First-principles data

Formula  Case  Method  Remark  Log10 of the equilibrium fractional coverage by the intact molecule, ignoring reactions (250 °C)
methyl-terminated amorphous SiO$_2$ with residual OH (2.8 Si-CH$_3$ and 1.4 OH per nm²), a model of SiOCH  bis(ethylcyclopentadienyl)ruthenium adsorbed on a full inhibitor layer of tris(dimethylamino)(methyl)silane (bound by SiMe(NMe2)3 + H* → SiC5H15N2* + C2H7N; 0.7 per nm²), 1.45 nm² cell, gas at 10 Pa  transition-state theory on r2SCAN+rVV10  not checked against measurements; one patch of a glass that a learned potential made; the slab may have a lower form; with estimated vibrations  -8.4
a-Si$_3$N$_4$ with 4.3 NH$_2$/nm² and 4.3 NH/nm²  (cyclopentadienyl)tris(dimethylamido)zirconium adsorbed, 1.16 nm² cell, gas at 10 Pa  transition-state theory on r2SCAN+rVV10  not checked against measurements; one patch of a glass that a learned potential made; the slab has a lower form  -5.5
clean W(110)  H2O adsorbed on a full inhibitor layer of acetylacetone (enol) (bound by Hacac → C5H7O2* + ½ H2; 2.7 per nm²), 1.48 nm² cell, gas at 10 Pa  transition-state theory on optB88-vdW//r2SCAN+rVV10  r2SCAN+rVV10 missed its lab check on layers' densities and losses  -10.4
clean Ru(0001)  trihydrido(trimethylamine)aluminium adsorbed, 1.01 nm² cell, gas at 10 Pa  transition-state theory on optB88-vdW//r2SCAN+rVV10  not checked against measurements  0.0